Calculated properties

Q: What does PBEsol give for a neutral palladium-on-magnesium antisite defect (Pd_Mg) in MgPd2Ga (space group Fm-3m, cubic) (32-atom supercell)?
A: The density of states within about 0.4 eV of the Fermi energy is 0.402 states/eV per atom.

Q: What does r2SCAN give for a cadmium dopant on an indium site (Cd_In) in Zn2In3AlO8 (space group R-3m, rhombohedral) (sublattice concentration 1/6)?
A: The net spin magnetization integrated over the cell is 1 Bohr magnetons and the largest local magnetic moment (spin contribution) is 0.162 Bohr magnetons.

Q: What does PBEsol give for a platinum dopant on a ruthenium site (Pt_Ru) (site 1 of 2) in Ru3Rh2CoAl6 (space group C2/m, monoclinic) (sublattice concentration 1/6)?
A: The density of states within about 0.4 eV of the Fermi energy is 0.291 states/eV per atom.

Task: estimate the r2SCAN result for an iron dopant on a molybdenum site (Fe_Mo) in WMoRh2Co4 (space group Amm2, orthorhombic) (sublattice concentration 1/4).
Answer: density of states within about 0.4 eV of the Fermi energy 0.657 states/eV per atom, spin polarization around the Fermi energy -20.74 %, net spin magnetization integrated over the cell 18.48 Bohr magnetons and largest local magnetic moment (spin contribution) 3.211 Bohr magnetons

Task: estimate the PBEsol result for Gd substituting for Sr (4-fold site) in SrHfO3 (space group Cmcm) (1 in 8).
Answer: lattice parameter a 8.073 Å, lattice constant b 8.132 Å, lattice constant c 8.187 Å, doped-site bond distance d_avg, averaged over the 4 nearest neighbours 2.378 Å and change in average atomic volume -0.555 %

Q: What does PBEsol give for the (010) surface of BeZnS2 (space group Pmc2_1, orthorhombic) (6.3-Å-thick slab)?
A: The calculated VBM–CBM gap is 3.12 eV.

Task: estimate the rev-vdW-DF2 result for HfMo2S6 (space group P-31m, trigonal).
Answer: cell volume per atom 18.6 A^3/atom

Task: estimate the PBEsol result for a vanadium dopant on a titanium site in D022 titanium trialuminide (sublattice concentration 1/9).
Answer: density of states within about 0.4 eV of the Fermi energy 0.438 states/eV per atom